Computed values

At the r2SCAN+rVV10 level, CsHgS3Sc [Cmcm, No. 63] (remark: without LO-TO splitting) shows a highest zone-center phonon frequency of 337 cm⁻¹. At the DFT (PBEsol) level, KMo3S3 [P63/m, No. 176] shows a volume of 20.8 Å³ per atom. According to r2SCAN+rVV10, In2S5Zn2 [R3m, No. 160] has a density-of-states mass of the electrons of 0.17 mₑ, an electron mass in the lightest direction of 0.18 mₑ, an electron mass in the heaviest direction of 0.20 mₑ, an electrons' distance to the next band at their edge of 1.06 eV, a density-of-states mass of the holes of 2.18 mₑ and a hole mass in the lightest direction of 0.58 mₑ. At the r2SCAN+rVV10 level, Al2B2Na2O7 [P-31c, No. 163] (remark: without LO-TO splitting) shows a highest zone-center phonon frequency of 1288 cm⁻¹. According to Boltzmann equation in r2SCAN+rVV10, with Se's mass set to 127.6, AgCdCsSe2 [P21/c, No. 14] (temperature: 300, mass of: Se, mass: 127.6) has a mean lattice thermal conductivity at 300 K by the Boltzmann equation in r2SCAN, with one element's mass changed of 0.52 W/(m K), a lattice thermal conductivity in its best direction at 300 K by the Boltzmann equation in r2SCAN, with one element's mass changed of 0.57 W/(m K), a lattice thermal conductivity in its worst direction at 300 K by the Boltzmann equation in r2SCAN, with one element's mass changed of 0.48 W/(m K), a ratio of the best direction's lattice thermal conductivity to the worst's at 300 K by the Boltzmann equation in r2SCAN, with one element's mass changed of 1.19, a mean lattice thermal conductivity with one isotope of each element at 300 K by the Boltzmann equation in r2SCAN, with one element's mass changed of 0.53 W/(m K) and a mean width of the phonons, as a share of their frequency, at 300 K by the Boltzmann equation in r2SCAN, with one element's mass changed of 5.5 %. According to r2SCAN+rVV10, CaCs2SiTe4 [Fddd, No. 70] has a volume of 43.2 Å³ per atom. According to r2SCAN+rVV10, F16PbSn5Zr [Cc, No. 9] has a density of 5.11 g/cm³ and a cohesive energy of 4.56 eV/atom. At the r2SCAN+rVV10 level, HNaS [R3m, No. 160] shows a mean electron effective mass of 0.55 electron masses. At the DFT (r2SCAN) level, Au2O4Pd [I41/a, No. 88] shows a volume of 12.7 Å³ per atom. At the DD-r2SCANH with spin-orbit coupling level, Ba3Pb5S8 [P1] shows an excess of the least direct gap over the band gap by DD-r2SCANH of 0.00 eV. According to rev-vdW-DF2, CaBiBr2 [R-3m] has a computed band gap of 0.61 eV. At the r2SCAN+rVV10 level, HgLi2SiTe4 [I-42m, No. 121] shows a volume of 29.9 Å³ per atom.